| crystal | space group | case | theory | remark | result |
|---|---|---|---|---|---|
| trigonal Al2MoW3C2 | P3m1, #156 | at the lattice parameters of Nb3MoAl2C2 | r2SCAN+SOC | - | density of states within about 0.2 eV of the Fermi level 0.658 states/eV per atom |
| orthorhombic Zn3Hg2S2Te3 | Imm2, #44 | +2% uniaxial deformation along [100] | DFT (PBEsol) | - | lowest optical phonon at the zone centre (negative if imaginary) 11.45 cm⁻¹ |
| ZnHfO3 | Pnma | - | M11 | - | computed smallest direct gap 10.97 eV |
| tetragonal NbTlNa2O4 | I-42m, #121 | - | DFT-LDA | without LO-TO splitting | top optical phonon 804 cm⁻¹ |